First-principles data

Calculations on the etch step (*N)2(*NH)SiH + HCl(g) → (*N)2(*NH)SiCl + H2(g) (HCl replacing H) on β-Si3N4(0001) with surface group densities of 6.0 nm⁻² for NH2 and 6.0 nm⁻² for NH (A_cell = 1.50 nm²) with transition-state theory on HSE06-D3(BJ)//r²SCAN+rVV10 (remark: r2SCAN+rVV10 missed its lab check on barriers; a higher saddle may lie on the way) yield a log10(r/s⁻¹) for barrier crossing per vacant site from the gas at 1 Torr and 250 °C of -5.7 and a log10(r/s⁻¹) for barrier crossing per vacant site from the gas at 1 Torr and 600 °C of -2.1. With r²SCAN+rVV10, we obtain for one H2O molecule in As2Se3 glass (most favorable site in one cell, center to nearest glass atom 3.02 Å before insertion, shortest contact after insertion 2.50 Å for H–Se, no thermal motion) (remark: a learned potential made the glass) a sum of the net Bader charges of the molecule's atoms of -0.04 e, a longest intramolecular bond length of 0.977 Å, a maximum atomic displacement of the glass of 0.59 Å and a ΔE_strain of the amorphous host of 0.06 eV. With r²SCAN, we obtain for a Ga atom (bonded to 4 O; 3.25 Å from the defect) at an O vacancy holding one H (charge -1; as H on metal; the missing O was bonded to 2 In and 1 Ga; nearest metals In at 1.9 Å, In at 2.1 Å, Ga at 2.4 Å, Ga at 3.3 Å and Ga at 3.4 Å) in a-In–Ga–Zn–O with cation ratio In:Ga:Zn = 3:2:1 (remark: not checked against measurements; a learned potential made the glass; it may ionize in a larger cell; metals trap two of the electrons, and in HSE06 such forms are almost never as stable as charge +1; without the cell's charged background, about 0.2 eV higher per unit of positive charge; with the core hole its sign may differ) an initial-state Ga 1s core-level shift (CLS) from the mean Ga binding energy in the defect-free film of -0.03 eV and an initial-state Ga 1s core-level binding energy shift relative to the same atom in the defect-free structure of -0.04 eV. With self-consistent HSE06 on r²SCAN+rVV10 geometries, we obtain for a polar o-phase (Pca21) HfO2(001) capacitor with VO2-terminated SrVO3(001) top and bottom electrodes shorted together (film 8 cation planes thick, SrVO3 (cubic perovskite) strained to fit the film, abrupt monodomain interfaces, cubic-fluorite reference for polarization) (remark: not checked against measurements; the electrode is strained by up to 7.2%; an electrode reconstructed; sensitive to spin; a hybrid is unreliable in the metal) an internal electric field along the film normal (positive along the polarization) of 4.7 MV/cm. Calculations on the reaction Ru(chd)(CO)* → Ru(CO)* + chd* on Al/Ru-terminated RuAl(110) (chd: 1,3-cyclohexadiene) with harmonic transition-state theory on rev-vdW-DF2 (remark: this method missed its lab check on barriers; the saddle has no imaginary mode on a rigid slab; close to its periodic image, so may depend on the cell's size; DFT didn't follow the whole path) yield a base-10 logarithm of the forward reaction rate constant in s⁻¹ at 200 °C of 0.2, a base-10 logarithm of the forward reaction rate constant in s⁻¹ at 300 °C of 2.2, a base-10 logarithm of the forward reaction rate constant in s⁻¹ at 400 °C of 3.7 and a log10 of the backward rate constant in site⁻¹ s⁻¹ at 300 °C and unit coverages of 7.6. With r²SCAN-D4/SMD//B3LYP-D4 with no outer waters, we obtain for the complexation of aqueous [Hf(OH)4(H2O)2] by C7H6O3 to form [Hf(C7H4O3)(OH)2(H2O)3] with loss of H2O (ligand, in any protonation state: salicylate) (remark: not checked against measurements, and ωB97M-V/SMD's mean absolute error on binding constants is 9.3 log units) a log Keq at 25 °C of 4.3. Calculations on chlorine at the site of an oxygen dangling bond backed by one Hf near the a-HfO2/ML MoS2 interface (z = 2.0 Å into amorphous HfO2, with z = 0 at interface 1) with r²SCAN+rVV10 (remark: one site in one model; shallow levels aren't counted) yield a stable charge state q for all Fermi levels in the gap of the MoS2 monolayer of 0.00 e. Calculations on the reaction HCHO* → CH2* + O* on Ir(111) precovered with 2.5 Me-amd per nm² (1.61 nm² cell, Me-amd: N,N'-dimethylacetamidinate) with harmonic transition-state theory on optB88-vdW//rev-vdW-DF2 (remark: the same calculation in rev-vdW-DF2 missed its lab check on clean surfaces' barriers) yield a base-10 logarithm of the forward reaction rate constant in s⁻¹ at 200 °C of 2.0, a base-10 logarithm of the forward reaction rate constant in s⁻¹ at 300 °C of 3.9, a base-10 logarithm of the forward reaction rate constant in s⁻¹ at 400 °C of 5.3 and a log10 of the backward rate constant in site⁻¹ s⁻¹ at 300 °C and unit coverages of 3.6.